## carbon substituting for oxygen together with added hydrogen near the amorphous Al$_{2}$O$_{3}$/amorphous InGaZnO$_{4}$ interface, z = 3.5 Å into amorphous InGaZnO$_{4}$, with z = 0 at interface 2
HSE results
remark: one site in one model; the glass itself may hold the carrier; the passivant doesn't stay bonded at the defect; includes a wider rearrangement of the stack; an unsure charge correction; this method missed its lab check
transition level above valence band of amorphous InGaZnO4 (+7/+5): 2.38 eV

## the reaction Sc(acac)3(g) + SiHCl3(g) → ScSi(s) + 9/2 C2H2(g) + 6 CO(g) + 5 H2(g) + 3 HCl(g), acac: acetylacetonate
ωB97M(2) with measured sublimation enthalpies and rev-vdW-DF2's formation energy of the solid results
remark: the same calculation in ωB97M-V missed its lab check
reaction enthalpy at 298 K: 23.04 eV

## [In(C$_{2}$H$_{3}$O$_{2}$)$_{3}$(H$_{2}$O)$_{3}$] (solvent: water), octahedral, singlet, ligand bound by 3 carboxyl O; ligand, in any protonation state: acetate
B3LYP-D4/C-PCM with 12 explicit outer waters results
mean bond length from In to the ligand's carboxyl O: 2.192 Å
mean bond length from In to water: 2.192 Å
number of hydrogen bonds donated to the outer waters: 3
number of hydrogen bonds accepted from the outer waters: 7

## PH$_{3}$* on m-ZrO$_{2}$(001) fluorinated with 7.5 bridging F per nm², molecularly adsorbed at 0.93 per nm²
r2SCAN+rVV10 results
shortest bond from adsorbate P to surface Zr: 2.88 Å
largest change in P-H bond length on adsorption: -0.011 Å